Calculated properties

Pr3O4Br in No. 63 was studied in HSE06 (remark: 4f levels left out), where its calculated band gap equals 5.24 eV. Mn5(AsO4)3Cl in P63/m was studied in r2SCAN+U, where its free path beyond which half of the heat is carried at 300 K by the Boltzmann equation in r2SCAN+U equals 20.7 nm and its share of the heat-carrying phonons' scattering that is by four-phonon collisions at 300 K by the Boltzmann equation in r2SCAN+U equals 7.9 %. Within r2SCAN with independent particles and HSE06's gap, where absorption reaches 1 per μm, ilmenite-type ZnTiO3 in No. 148 (gap: HSE06, wavelength: 589, thickness: 500) (remark: by direct transitions alone, 0.11 eV above the indirect gap) is found to have a photon energy at which absorption reaches 1 per μm of 4.93 eV. Ag3Se4Cl in R3m was studied in HSEsol, where its electronic permittivity equals 6.16, its lowest optical vibration at Γ equals 24 cm⁻¹ and its highest vibration at Γ, with the longitudinal shift equals 272 cm⁻¹. Within r2SCAN+rVV10, CsYP4O12 in C2/c is found to have a density of 3.68 g/cm³, an energy above competing phases of 13 meV/atom and a cohesive energy of 5.68 eV/atom. Within r2SCAN+rVV10, Tb3As2S in No. 71 is found to have a volume of 23.4 Å³ per atom. Within an optimally tuned hybrid (PBE-based), Cs3GeTe3 in C2/c is found to have a tuned share of exact exchange at short range of 34.0 % and a spread of the Wannier function that it's tuned on of 5.06 Å². Within Boltzmann equation in r2SCAN+U, Ni5O6 in No. 12 is found to have a share of the lattice thermal conductivity that is tunnelling between modes at 300 K by the Boltzmann equation in r2SCAN+U of 3.07 % and a mean width of the phonons, as a share of their frequency, in r2SCAN+U at 300 K of 1.5 %. Within rev-vdW-DF2, Y8C3N in No. 166 is found to have a volume of 22.0 Å³ per atom. Within r2SCAN+U with the gap of HSE06, with independent particles, Y3VO6 in No. 148 is found to have a film's extinction coefficient k at 365 nm of 0.03 and a film's refractive index n at 365 nm of 2.01. CuCdGaS3 in No. 8 was studied in DD-r2SCANH with spin-orbit coupling, where its excess of the least direct gap over the band gap by DD-r2SCANH equals 0.00 eV. BiV5O10 in No. 1 was studied in r2SCAN+U, where its energy of formation equals -2.34 eV per atom. The (130) surface of HfCu in Cmcm was studied in r2SCAN+rVV10, where its work function equals 4.17 eV. Within Boltzmann equation in r2SCAN, La3BeCrS7 in P63 is found to have a share of the lattice thermal conductivity that is tunnelling between modes at 300 K by the Boltzmann equation in r2SCAN of 9.39 % and a mean width of the phonons, as a share of their frequency, in r2SCAN at 300 K of 1.6 %. RbCuZrTe3 in No. 11 was studied in r2SCAN, where its bulk modulus equals 26 GPa. In2BiP in I-42d was studied in r2SCAN+rVV10, where its free path beyond which half of the heat is carried at 300 K by the Boltzmann equation in r2SCAN equals 130.9 nm and its share of the heat-carrying phonons' scattering that is by four-phonon collisions at 300 K by the Boltzmann equation in r2SCAN equals 23.2 %. In4Se3S in No. 186 was studied in r2SCAN, where its bulk modulus equals 20 GPa. Within r2SCAN+rVV10, La2Te in No. 62 is found to have an energy of formation of -1.14 eV per atom. Within Boltzmann equation in r2SCAN+rVV10, with Cs's mass set to 39.1, Cs2Sn2O3 in No. 62 (temperature: 300, mass of: Cs, mass: 39.1) is found to have a mean lattice thermal conductivity at 300 K by the Boltzmann equation in r2SCAN, with one element's mass changed of 1.47 W/(m K), a lattice thermal conductivity in its best direction at 300 K by the Boltzmann equation in r2SCAN, with one element's mass changed of 2.66 W/(m K), a lattice thermal conductivity in its worst direction at 300 K by the Boltzmann equation in r2SCAN, with one element's mass changed of 0.48 W/(m K), a ratio of the best direction's lattice thermal conductivity to the worst's at 300 K by the Boltzmann equation in r2SCAN, with one element's mass changed of 5.55, a mean lattice thermal conductivity with one isotope of each element at 300 K by the Boltzmann equation in r2SCAN, with one element's mass changed of 1.48 W/(m K) and a mean width of the phonons, as a share of their frequency, at 300 K by the Boltzmann equation in r2SCAN, with one element's mass changed of 3.72 %. EuGdCuO4 in I4mm was studied in r2SCAN+U, where its volume equals 12.8 Å³ per atom. Within HSE06, Mg3HgTe4 in No. 121 is found to have a calculated band gap of 2.24 eV. Within HSE06, GaGe3C3N in Pm is found to have a calculated band gap of 2.87 eV. Within PBEsol, the (111) surface of MgTiIn2 in P4/mmm is found to have a work function of 4.22 eV. Within r2SCAN+rVV10, AgCuInGaTe4 in I-4 is found to have a shear modulus of 20 GPa and a Young's modulus of 52 GPa.